Calculated properties

## TlGa<sub>5</sub>(OH)<sub>6</sub>F<sub>12</sub>(10-2) slab (space group #2)
r²SCAN results
remark: may be polar
E<sub>surf</sub>: 1.07 J m-2

## W13Re12Ga4 (space group I-43m), (310) surface
r²SCAN results
E<sub>surf</sub>: 2.87 J m-2

## Sc<sub>2</sub>GeSe(010) slab (space group #63)
r²SCAN results
E<sub>surf</sub>: 0.38 J m-2

## V3Si5As (space group C2), (13-1) surface
r2SCAN+rVV10 results
E<sub>surf</sub>: 2.00 J m-2

## CaY<sub>7</sub>Ag<sub>2</sub>GeSi<sub>6</sub>As<sub>3</sub>(42-1) slab (space group #8)
r²SCAN results
E<sub>surf</sub>: 0.91 J m-2

## LiNiCuSi (space group F-43m), (210) surface, no spin
r²SCAN results
E<sub>surf</sub>: 1.51 J m-2

## FeCoSi(101) slab (space group #62)
r²SCAN results
E<sub>surf</sub>: 1.84 J m-2

## Tc<sub>3</sub>Co(0001) slab (space group #194)
r²SCAN results
E<sub>surf</sub>: 2.62 J m-2

## Nb<sub>3</sub>ReOs(01-12) slab (space group #166)
r²SCAN results
E<sub>surf</sub>: 3.26 J m-2

## LiGdSi<sub>2</sub>N<sub>4</sub>(010) slab (space group #7)
r²SCAN results
E<sub>surf</sub>: 1.67 J m-2

## Lu<sub>2</sub>CuAl<sub>3</sub>(01-15) slab (space group #166)
r²SCAN results
E<sub>surf</sub>: 1.55 J m-2

## Sn2GeN4 (space group Fd-3m), (100) surface
r2SCAN+rVV10 results
E<sub>surf</sub>: 2.15 J m-2

## ZnScInSnO<sub>6</sub>(0001) slab (space group #146)
r²SCAN results
E<sub>surf</sub>: 1.54 J m-2

## Sc<sub>6</sub>HfZr<sub>2</sub>(102) slab (space group #38)
PBEsol results
E<sub>surf</sub>: 1.54 J m-2

## AgReO<sub>3</sub>(100) slab (space group #201)
r²SCAN results
E<sub>surf</sub>: 0.56 J m-2

## GaB<sub>4</sub>As<sub>5</sub>(001) slab (space group #5)
r2SCAN+rVV10 results
remark: may be polar
E<sub>surf</sub>: 1.31 J m-2

## Ba<sub>2</sub>Sr<sub>3</sub>Rh<sub>9</sub>P<sub>7</sub>(12-30) slab (space group #174)
r²SCAN results
E<sub>surf</sub>: 0.90 J m-2

## LaSiAsO<sub>6</sub>(20-21) slab (space group #149)
r²SCAN results
E<sub>surf</sub>: 1.13 J m-2

## KCo<sub>2</sub>Al<sub>9</sub>(20-21) slab (space group #191), no spin
r²SCAN results
E<sub>surf</sub>: 1.31 J m-2

## YHf2B6 (space group P6/mmm), (20-21) surface
r²SCAN results
E<sub>surf</sub>: 2.94 J m-2

## Na5Ta12N20 (space group C2/m), (001) surface
r²SCAN results
E<sub>surf</sub>: 0.79 J m-2

## Y<sub>2</sub>BiScS<sub>6</sub>(011) slab (space group #73)
r²SCAN results
E<sub>surf</sub>: 0.61 J m-2

## HfAuIn(311) slab (space group #216)
r²SCAN results
remark: may be polar
E<sub>surf</sub>: 1.78 J m-2

## ScTi<sub>8</sub>O<sub>6</sub>(201) slab (space group #13)
r²SCAN results
E<sub>surf</sub>: 1.78 J m-2

## Ti3VO6 (space group R-3), (0001) surface
r²SCAN results
E<sub>surf</sub>: 1.40 J m-2

## V<sub>4</sub>Mo<sub>3</sub>Tc(111) slab (space group #47)
r²SCAN results
E<sub>surf</sub>: 3.05 J m-2

## Ga<sub>2</sub>S<sub>3</sub> (gallium(III) sulfide) (space group #12), (100) face
r²SCAN results
E<sub>surf</sub>: 0.14 J m-2

## MgSO<sub>4</sub> (magnesium sulfate) (space group #82), (100) face
r²SCAN results
E<sub>surf</sub>: 0.46 J m-2

## NiGaSn(100) slab (space group #64), no spin
r²SCAN results
E<sub>surf</sub>: 0.85 J m-2

## Ac<sub>3</sub>FeAl<sub>2</sub>O<sub>9</sub>(20-1) slab (space group #12)
r2SCAN+U results
remark: may be polar
E<sub>surf</sub>: 2.32 J m-2

## NaLiMgGeSe<sub>4</sub>(101) slab (space group #82)
r2SCAN+rVV10 results
remark: may be polar
E<sub>surf</sub>: 0.49 J m-2

## Mo<sub>4</sub>Zn<sub>3</sub>Al<sub>8</sub>Si(201) slab (space group #123)
r²SCAN results
E<sub>surf</sub>: 1.68 J m-2